Simulation summary

harmonic transition-state theory on optB88-vdW//rev-vdW-DF2 predicts that the reaction MoCl4* + Si* → MoCl3* + SiCl* on Mo(321) precovered with 5.4 Si per nm² (1.11 nm² cell) (remark: the same calculation in rev-vdW-DF2 missed its lab check on clean surfaces' barriers; it may split as it lands; may be too fast, as any rise to the separated fragments isn't counted) has a common logarithm of the rate constant of the forward reaction in s⁻¹ per site, at 200 °C and unit coverages of 9.1, a common logarithm of the rate constant of the forward reaction in s⁻¹ per site, at 300 °C and unit coverages of 9.7 and a common logarithm of the rate constant of the forward reaction in s⁻¹ per site, at 400 °C and unit coverages of 10.1.
r2SCAN+rVV10 on rescaled rev-vdW-DF2 geometries gives C occupying a subsurface interstitial site under ferromagnetic Ni(111) (2.1 C atoms/nm², most stable site 2.15 to 4.3 Å deep) (remark: the same calculation in rev-vdW-DF2 missed its lab check on pure metals) a carbon absorption energy from CH4 gas with release of 2 H2 to the gas phase (positive = endothermic) of 2.24 eV and an energy relative to adsorbed C of -0.12 eV.
transition-state theory with Eckart tunneling on r2SCAN-D4//ωB97X-D3(BJ) gives the reaction of RhCl3 with SiHCl3 to form Rh(SiCl3)Cl2 and HCl in the gas phase (remark: not checked against measurements; a ground state's spin is unsure; overstated, as the saddle lies below the reactants) a log₁₀[k∞(100 °C)/(cm³ molec⁻¹ s⁻¹)] of -9.6, a log₁₀[k∞(200 °C)/(cm³ molec⁻¹ s⁻¹)] of -9.6, a log₁₀[k∞(300 °C)/(cm³ molec⁻¹ s⁻¹)] of -9.5 and a log₁₀[k∞(400 °C)/(cm³ molec⁻¹ s⁻¹)] of -9.6.
rev-vdW-DF2 with HSE06 band edges predicts that the point defect W(i) in Ga7AlAs8 (F-43m, No. 216) (an ordered alloy, with the pure elements as reservoirs) (remark: a lower state may be missing; not checked against measurements) has a defect formation energy at mid-gap of 4.74 eV and a most stable charge state with the Fermi level at midgap of 1 e.
DFT-r2SCAN gives Au on Ti's site in TiSi (Pnma) a net Bader charge of gold of -0.75 e, a local magnetic moment on Au of 0 Bohr magnetons, a defect relaxation volume of 4.3 Å3, a minimum Au-Si distance of 2.48 angstrom and a minimum Au-Ti distance of 3.05 angstrom.
DFT-HSE06 gives the point defect C(O) in MgO (Fm-3m, No. 225) (net spin 2 μB at charge +2 and 3 μB at charge +1) (remark: one charge is never the lowest (negative U); one vibration describes it poorly; from an extrapolated curve; such values missed their lab check) a S (q = +2, from the q = +1 geometry) of 22 and a S (q = +1, from the q = +2 geometry) of 120.
LAK on r2SCAN geometries predicts that a Zn atom (bonded to 4 O; 3.88 Å from the defect) at interstitial H (charge +1; as a hydroxyl; nearest metals Ga at 2.2 Å, Zn at 2.3 Å, Zn at 2.3 Å, Zn at 2.7 Å and Zn at 2.8 Å) in amorphous In-Ga-Zn-O (In:Ga:Zn = 1:3:6) (remark: such values missed their lab check; a learned potential made the glass; includes a lasting rearrangement of the glass) has a zinc-67 quadrupolar coupling C_Q of 40.1 MHz.
DFT-r2SCAN predicts that B(Ge)–V(Si) in zincblende SiGe (an ordered alloy, charge +1, C3v symmetry, local vibrational mode: the highest of 4, 2-fold degenerate) has a harmonic vibrational frequency of 676 cm-1, a harmonic wavenumber for a supercell of 64 lattice sites with single-k-point sampling of 675 cm-1 and a harmonic vibrational frequency with the defect's ¹¹B replaced by ¹⁰B of 702 cm-1.
HSE06-D3(BJ)//r2SCAN+rVV10 predicts that the reaction Mn* + 2 Cl* + 2 NMe3(g) → Mn vacancy + MnCl2(NMe3)2(g) at a top Mn atom (originally bonded to 5 Cl) on (10-14) facet of MnCl2 (1.58 nm² cell) (remark: not checked against measurements) has an overall reaction energy, normalised to the number of atoms removed of 0.76 eV.
PBEsol on HSE06 geometries gives the point defect Ba(Zr) in baddeleyite (ZrO2) (charge -1, spin 1/2, about C1 symmetry, nucleus: Zr with 7 O at 2.01 to 2.74 Å, 2.74 Å from the atom with the most spin) (remark: this charge is never the stable one; the isotropic part lacks core polarization) a ⁹¹Zr anisotropic hyperfine coupling constant b (A∥ = a + 2b) of 0.21 MHz.
rev-vdW-DF2 gives an ordered monolayer of the thiol C6HF5S (R-SH → RS* + H*, R = pentafluorophenyl, H* on a surface anion) on uncoated AlN(10-10) substrate (2.59 molecules per nm², 2 per cell) an average number of molecule–surface bonds of 2 per molecule, a mean bond length between adsorbate F and surface Al of 2.02 angstrom and a mean bond length between adsorbate S and surface Al of 2.31 angstrom.
RPBE//rev-vdW-DF2 predicts that SiH3N(CH3)2* ⟶ SiH2N(CH3)2* + H* on a 7.6 nm⁻² Cl-precovered, Si-terminated IrSi(011) surface (b < a < c) (1.57 nm² cell) (remark: it may split as it lands; the layer rearranges into a higher form than its reference, and a lower one may exist; the reactant is unbound in this method, so this means little) has an Ea from the adsorbed reactant of 2.03 eV.
HSE06 on r2SCAN+rVV10 geometries predicts that a bilayer of WSiGeN4 (N-Si-N-W-N-Ge-N from the bottom) in AbBcBbA BaAcAaB stacking (sites lettered from the bottom, anions in capitals) (remark: not checked against measurements) has a VB edge position at Γ relative to E_vac on the upper side of -5.839 eV, a layer-projected weight of the valence band maximum (VBM) on layer 1 from the bottom of 2 %, a layer-projected weight of the valence band maximum (VBM) on layer 2 from the bottom of 98 %, a CBM at K vs. vacuum (top surface) of -4.210 eV, a contribution of layer 1 from the bottom to the conduction band minimum of 100 % and a contribution of layer 2 from the bottom to the conduction band minimum of 0.00 %.
PBEsol on r2SCAN+rVV10 geometries gives an unsupported w-AlN(0001) film (P6_3mc, 7 cation layers) (2×2 cell, with 3 × (OH⁻ added on the positive face and H⁺ added on the negative face), doped with 1 Y for Al per 33 Å² cell, dopants in the outermost cation layer at the polarization's positive face) (remark: the same calculation in r2SCAN+rVV10 missed its lab check; includes a lasting rearrangement of the host) an energy change on moving Y from the middle of the film to this layer (negative if favorable) of -3.328 eV per Y.
r2SCAN on HSE06 geometries predicts that C(Si)–K(i) in low quartz (SiO2) (charge 0, spin 1/2, about C1 symmetry, nucleus: O with 1 C at 1.38 Å, 1 Si at 1.64 Å and 1 K at 2.80 Å, 1.38 Å from the atom with the most spin) (remark: in a test radical the isotropic part was over 25% off the all-electron value) has an a_iso(¹⁷O) of -17.8 MHz and a ¹⁷O dipolar hyperfine coupling T (A∥ = a_iso + 2T) of -17.0 MHz.
TASK on r2SCAN+rVV10 geometries gives As-doped 2H-MoS2 (P63/mmc) with 1% of S sites substituted (3.7×10²⁰ cm⁻³) (bulk layered crystal, periodic array of neutral dopants, at the undoped r2SCAN+rVV10 lattice, no spin-orbit coupling) (remark: not checked against measurements) an energy of the conduction valley at K relative to the valley between Γ and K (undoped host) of -0.072 eV and a change on doping in the energy of the conduction valley at K relative to the valley between Γ and K of 0.009 eV.
r2SCAN+rVV10 gives cubic zinc-blende Al0.67Sc0.33N with 2.08% of the cations substituted by Zn and 2.08% by Hf (stress-free, one quasi-random Al30Sc16HfZnN48 cell) (remark: not checked against measurements) an energy above the wurtzite phase of 113.9 meV per formula unit.
DFT-PBEsol gives the band of the Mo-Cl stretch of Cl bonded to Mo (one mode per cell) at the reacting site before the step O-H* + O-MoO2Cl* → (O)2MoO2* + HCl (earlier: MoO2Cl2 binds at O-H and loses Cl as HCl) on hydroxylated (001) surface of monoclinic HfO2 with 7.6 bridging OH groups per nm² (1.1 nm² cell) (remark: not checked against measurements; less sure, as it couples to atoms that were held; rough, from few k-points) an integrated IR absorption intensity per cell, summed over both in-plane polarisations of 100 km/mol.
ωB97M-V/SMD//B3LYP-D4 gives the intermediate state in In-N bond cleavage by HF(aq) in InN modeled as the cluster InF2(H2O)-NHIn(OH)2(H2O) (3 further explicit waters, etchant at 1 mol/L, a path on which the metal first binds the new group; at this point: with the bond whole and a new group other than water on the metal) a Wiberg index of the scissile In–N bond to the leaving group of 0.44, an intrinsic atomic orbital (IAO) charge on the In center of 1.62 e and an intrinsic atomic orbital (IAO) charge of the departing nitrogen of -1.01 e.
transition-state theory on HSE06-D3(BJ)//r2SCAN+rVV10 predicts that the reaction H* + H* → H2(g) (recombinative desorption) at two neighbouring top atoms (In-H and In-H) on H-covered InN(0001) surface (H on three top atoms in four, 1.30 nm² cell) (remark: r2SCAN+rVV10 missed its lab check on barriers) has a log10 k (k in s⁻¹) at 400 °C of 2.7, a log10 k (k in s⁻¹) at 550 °C of 4.6 and a log10 k (k in s⁻¹) at 700 °C of 5.9.
LAK with a full core hole on r2SCAN geometries gives an O atom (neighbours Ga at 1.84 Å (which has 4 O), In at 2.10 Å (6 O), In at 2.17 Å (5 O)) in a-InGaO (In:Ga = 1:5) (defect-free, quenched sample 5, 1 eV broadening, energy scale calibrated to ZnO's measured peak) (remark: not checked against measurements; a learned potential made the glass) an absolute height of the 1st of 4 peaks in the oxygen K-edge absorption spectrum of 0.83 Mb, a X-ray absorption cross-section σ at the 2nd of 4 O K-edge peaks of 0.87 Mb, a σ_abs at the 3rd of 4 O K-edge peaks of 0.91 Mb and a photoabsorption cross-section σ at O K-edge peak 4 of 4 of 0.41 Mb.
transition-state theory on rev-vdW-DF2//r2SCAN+rVV10 predicts that the ligand transfer F* + SiCl3(CH3) → Cl* + SiFCl2(CH3), which hands Cl to a top Ga atom (originally bonded to 5 F) on GaF3(01-12) at its fivefold site (2.01 nm² cell) (remark: r2SCAN+rVV10 missed its lab check on barriers) has a log10 of the pseudo-first-order rate constant in s⁻¹ per free site, from the gas at 1 Torr and 150 °C of 2.1, a log10 of the pseudo-first-order rate constant in s⁻¹ per free site, from the gas at 1 Torr and 250 °C of 1.7, a log10 of the pseudo-first-order rate constant in s⁻¹ per free site, from the gas at 1 Torr and 350 °C of 1.4, a log10 of the first-order rate constant in s⁻¹ for reaction of the adsorbed reactant at 150 °C of 6.9, a log10 of the first-order rate constant in s⁻¹ for reaction of the adsorbed reactant at 250 °C of 7.9 and a log10 of the first-order rate constant in s⁻¹ for reaction of the adsorbed reactant at 350 °C of 8.5.
DFT (LDA) gives Sc-doped wurtzite Zn0.67Mg0.33O with Sc on 8.33% of cation sites and charge-compensating vacancies on 4.17% of cation sites (stress-free, one quasi-random Zn26Mg16Sc4O48 cell, uniform polarization reversal through the layered hexagonal structure) (remark: the same calculation in r2SCAN+rVV10 missed its lab check; real films switch at far lower fields) a homogeneous-switching coercive field from the path's steepest slope, forward of 3.4 MV/cm and an Ec (intrinsic, max. path slope, backward) of 4.1 MV/cm.
all-electron r2SCAN ΔSCF on r2SCAN+rVV10 geometries predicts that an F atom (bonded to N) of gaseous nitrosyl fluoride (FNO) (isolated molecule) has a F 1s binding energy minus that of F bonded to H in gaseous HF of -2.47 eV.
transition-state theory on RPBE//r2SCAN+rVV10 gives the ligand transfer F* + SiHCl(CH3)2 → H* + SiFCl(CH3)2, which hands H to a top La atom (originally bonded to 9 F) on LaF3(0001) (1.33 nm² cell) (remark: r2SCAN+rVV10 missed its lab check on barriers; a higher saddle may lie on the way; a lower path may exist; the barrier may be largely the molecule's release from another site; the saddle covers only a later part of the step) a log10 of the pseudo-first-order rate constant in s⁻¹ per free site, from the gas at 1 Torr and 150 °C of -18.6, a log10 of the pseudo-first-order rate constant in s⁻¹ per free site, from the gas at 1 Torr and 250 °C of -15.1 and a log10 of the pseudo-first-order rate constant in s⁻¹ per free site, from the gas at 1 Torr and 350 °C of -12.7.
rev-vdW-DF2 gives CHCHC on the θ-CuAl2(101) surface terminated by Al and Cu a q_Bader(ads) of -2.66 e, an adsorption-induced work function change at a coverage of one adsorbate per 1.41 nm² of -0.15 eV and a highest adsorbate normal-mode frequency (harmonic approximation) of 3033 cm-1.
HISS predicts that the Cl dopant at the O site of amorphous Ga-Zn-O with cation ratio Ga:Zn = 2:1 (at an O site originally bonded to Ga at 1.84 Å, Ga at 1.88 Å, Zn at 1.96 Å) (remark: a learned potential made the glass; not checked against measurements; one site in one model) has a Fermi level, counted upwards from the conduction band minimum, at which the ion takes two electrons and parts into a neutral O vacancy and a distant ion (charge +1) of -0.37 eV.
harmonic transition-state theory on r2SCAN+rVV10//rev-vdW-DF2 gives the surface reaction CH2CHNCCH2_ads → CH2CNCCH2_ads + H_ads on CoSi2(110), Co/Si termination (remark: the same calculation in rev-vdW-DF2 missed its lab check on barriers) a base-10 logarithm of the per-site reverse rate constant in s⁻¹ at 300 °C and unit coverages of 6.9 and a log₁₀ of the surface reaction probability per collision from the gas phase at 300 °C of 0.0.
r2SCAN molecular dynamics predicts that the recoil ejection of TiF from the surface of initially bare TiN(100), then modified (added F: 22.4 per nm²) (kick along the outward normal to the group TiF as a whole, which has 5 Ti-N bonds to the surface and whose Ti lies 1.77 Å below the highest atom, 0.71 nm² cell at 0 K) (remark: not checked against measurements) has a kinetic energy left in the outward centre-of-mass motion of TiF once free of the surface, estimated for a recoil of 14.12 eV of 3.30 eV.
ωB97M-V/SMD//B3LYP-D4 gives the aqueous cleavage of the Si-Ge bond of Si(OH)2-Ge on an edge of a ten-atom cage cut from silicon and capped with H, as on a (100) face, with Si elsewhere (a cluster model of SiGe) by HF (3 further explicit waters, etchant at 1 mol/L, an alternative to the lowest path found, associative path) (remark: this method missed its lab check; ωB97M-V's barriers for Ge and SiGe are far above those from measured etch rates) an effective activation Gibbs energy at 25 °C (maximum rise above the lowest preceding minimum, reactants included) of 60.8 kJ/mol.
DD-RSH-CAM predicts that the point defect H(S) in Zn4SeS3 (P-43m, No. 215) (an ordered alloy) has a nearest-neighbour H–Zn distance, charge state +1 of 1.76 angstrom, an off-centre displacement of the H atom at charge +1 of 0.81 angstrom, a nearest-neighbour H–Zn distance, charge state -1 of 1.69 angstrom and an off-centre displacement of the H atom at charge -1 of 1.22 angstrom.
PBEsol on HSE06 geometries predicts that Si on Ga's site next to a vacancy of P in zinc-blende GaP (F-43m) (charge -1, spin 1/2, about C1 symmetry, nucleus: P with 4 Ga at 2.35 to 2.40 Å, 2.4 Å from the atom with the most spin, mean of 2 alike) (remark: a lower, rearranged state exists; the isotropic part lacks core polarization; in a test radical the isotropic part was over 25% off the all-electron value) has an isotropic ³¹P hyperfine coupling constant of 94.3 MHz and a ³¹P anisotropic hyperfine coupling constant b (A∥ = a + 2b) of 11.4 MHz.